Within DFT-PBEsol, Ga4Al3P2As5 [Imm2, #44] is found to have a formation energy of -0.4 eV/atom.

Within DFT-PBEsol, AgIrRh4Ni2Al8 [Imm2] is found to have a formation energy of -0.8 eV/atom.

Within DFT-PBEsol, Cd3HgS2Se2 [R3m, #160] is found to have a formation energy of -0.5 eV/atom.

Within PET-OMat-S (machine-learned potential), ReFe2Si [Fm-3m, #225] is found to have a formation energy of -0.1 eV/atom.